Task: estimate the r²SCAN+D3(BJ) result for N (P21) (at 1 GPa).
Answer: volume 16.9 Å³/atom

Q: What does r2SCAN give for CdAg2GeTe3S (P1, triclinic) (P1 order with 67% unlike pairs)?
A: The volume is 29.7 Å³/atom.

Task: estimate the PET-OMat-S (machine-learned potential) result for CoMnV6 (Cmmm, orthorhombic) (+0.75% biaxial strain in the (010) plane).
Answer: volume 12.6 Å³/atom

Q: What does MACE-MPA-0 (machine-learned potential) give for OsBa2N2 (I4/mmm, tetragonal)?
A: The volume is 23.9 Å³/atom.

Task: estimate the PET-OMat-S (machine-learned potential) result for EuC2 (C2/c).
Answer: volume 16.8 Å³/atom

Q: What does r2SCAN give for LiAg9 (Pmmm, orthorhombic)?
A: The volume is 17.1 Å³/atom.

Q: What does HSE12 give for Pd7Co (Fm-3m, cubic)?
A: The volume is 14.8 Å³/atom.

Q: What does r2SCAN give for ordered Cd0.625Hg0.375S (P3m1, trigonal) (+0.8% biaxial strain in the (11-20) plane)?
A: The volume is 25.9 Å³/atom.